Simulation summary

- GdPa2O6 (Immm): r2SCAN bare conduction-electron plasma energy Ep 1.31 eV, smallest principal value of unscreened ħω_p 0.85 eV, lowest plasmon excitation energy 1.28 eV, spectral width of the transmission window above the plasmon 3.04 eV, solar-weighted absorptance of an optically thick sample 83 %, luminous transmittance of a 10 nm thick film 94 %
- SrMg11 (I41/amd): r2SCAN bare conduction-electron plasma energy Ep 3.43 eV, smallest principal value of unscreened ħω_p 3.22 eV, lowest plasmon excitation energy 10.23 eV, quasi-static Q_LSPR (−ε1/ε2) at 633 nm 1.8, solar-weighted absorptance of an optically thick sample 17 %, luminous transmittance of a 10 nm thick film 24 %
- RuThAsN (P4/nmm, tetragonal): r2SCAN bare conduction-electron plasma energy Ep 2.62 eV, smallest principal value of unscreened ħω_p 0.61 eV, lowest plasmon excitation energy 15.11 eV, solar-weighted absorptance of an optically thick sample 59 %, luminous transmittance of a 10 nm thick film 29 %, energy width ΔE of the hyperbolic window 0.26 eV
- BiSnSc4Te2 (P2/m, monoclinic): r2SCAN+rVV10 bare conduction-electron plasma energy Ep 3.36 eV, lowest plasmon excitation energy 15.83 eV, solar-weighted absorptance of an optically thick sample 58 %, luminous transmittance of a 10 nm thick film 35 %, energy width ΔE of the hyperbolic window 0.00 eV, absorptive part ε2 of the interband dielectric function averaged from 800 to 2500 nm 11